{"formula": "Tl2HSBr", "sg": "P2_1/m", "xc": "r2SCAN+rVV10+SOC", "calculated band gap E_g [eV]": 1.89}
{"formula": "CaPd2Zn2", "sg": "I4/mmm", "xc": "BEEF-vdW", "calculated band gap E_g [eV]": 0.00}
{"formula": "CaZnIn5", "sg": "P4/mmm", "case": "hafnium on the calcium site, 1-in-4 replacement", "xc": "GGA-PBEsol", "mean density of states in a window of roughly ±0.4 eV centred on E_F [states/eV per atom]": 0.401}
{"formula": "CuSnSbSe3", "sg": "P2_1/m", "xc": "r²SCAN", "a-axis lattice constant [Å]": 8.779, "lattice parameter b [Å]": 3.981, "c lattice constant [Å]": 9.003}
{"formula": "BaLaZn2Si2", "sg": "P-3m1", "case": "(11-20) face, 8.5-Å-thick slab", "xc": "GGA-PBEsol", "mean density of states in a window of roughly ±0.2 eV centred on E_F [states/eV per atom]": 0.578}
{"formula": "Cu3Au-type Mn3Ge", "case": "iron on the manganese site, 1-in-24 replacement", "xc": "GGA-PBEsol", "substitutional energy [eV]": -0.20}
{"formula": "MnAsSeS3", "sg": "P-1", "xc": "r2SCAN+rVV10", "avg. distance from S to its 3 NNs [Å]": 2.396}
{"formula": "GaAlNSb", "sg": "Cc", "xc": "DFT-LDA", "remark": "doubtful", "harmonic mean of the directional hole effective masses [m_0]": 1.507}
{"formula": "Na3LuCl6", "sg": "R-3", "case": "(11-20) face, 14.0-Å-thick slab", "xc": "GGA-PBEsol", "avg. NN distance r_NN [Å]": 2.593, "film thickness (nucleus to nucleus) [Å]": 12.95, "smallest interatomic separation [Å]": 2.455}
{"formula": "Sc4Rh2CuZn", "sg": "R-3m", "xc": "r²SCAN", "a-axis lattice constant [Å]": 4.592, "c lattice constant [Å]": 22.50, "density [g/cm³]": 6.241, "avg. NN distance r_NN [Å]": 2.785, "smallest interatomic separation [Å]": 2.772}
{"formula": "InSeO3F", "sg": "P21/m", "case": "As substituting for O (2-fold site), 1 in 12", "xc": "r²SCAN", "substitutional energy [eV]": 4.67}
{"formula": "KAcSeTe", "sg": "R3m", "xc": "GGA-PBEsol", "elastic stiffness coefficient c13 [GPa]": 17.27, "elastic stiffness coefficient c33 [GPa]": 36.68, "elastic stiffness coefficient c44 [GPa]": 16.72, "Poisson's ratio (Hill)": 0.255, "speed of sound (longitudinal, polycrystalline) [km/s]": 3.041, "shear sound speed (polycrystalline) [km/s]": 1.744}
{"formula": "Sn2Ge2SeTe3", "sg": "Cm", "case": "bromine on the tellurium site (site 3 of 3), dopant: Br, 8.33%", "xc": "r²SCAN", "a-axis lattice constant [Å]": 15.11, "lattice parameter b [Å]": 4.283, "c lattice constant [Å]": 7.403, "⟨d_NN⟩ (dopant site, 6-fold coordination) [Å]": 3.233, "volume change per atom [%]": 0.227}
{"formula": "Cu2CdIn2Se5", "sg": "Cm", "case": "(010) surface, 6.2 Å film", "xc": "HSE", "ionization energy [eV]": 4.95}
{"formula": "Mg2Pd8Zn", "sg": "P4/mmm", "xc": "optPBE-vdW", "mean density of states in a window of roughly ±0.4 eV centred on E_F [states/eV per atom]": 0.732}
{"formula": "Sr2MgAu", "sg": "P4/mmm", "case": "(110) face, 16.1-Å-thick slab", "xc": "r2SCAN+SOC", "mean density of states in a window of roughly ±0.2 eV centred on E_F [states/eV per atom]": 0.738}